At the r2SCAN+rVV10 level, Be on the As site (Be_As) in alpha-arsenic triselenide (4e position, CN = 3 (Se), average neighbour distance 2.42 Å) shows a closest beryllium–selenium distance, charge state +1 of 2.17 Å, a displacement of Be from the lattice site in charge state +1 of 1.42 Å, a closest beryllium–selenium distance, charge state 0 of 2.18 Å, a displacement of Be from the lattice site in charge state 0 of 0.62 Å, a closest beryllium–selenium distance, charge state -1 of 2.14 Å and a displacement of Be from the lattice site in charge state -1 of 1.04 Å.